Calculated properties

At the DFT (r2SCAN) level, trigonal tantalum gallium carbide (TaGaC) (space group P-3m1) shows a formation energy of 0.18 eV/atom.

According to r²SCAN+rVV10, Cu2Ni4Se5 (space group P63/mmc) has a formation energy of -0.25 eV/atom.

According to DFT (r2SCAN), orthorhombic Cr-Ni-Ir compound CrNi₂Ir (space group Pmmn) has a formation energy of -0.04 eV/atom.

According to DFT (r2SCAN), hexagonal Zr-Ti compound ZrTi₂ (space group P6/mmm) has a formation energy of 0.03 eV/atom.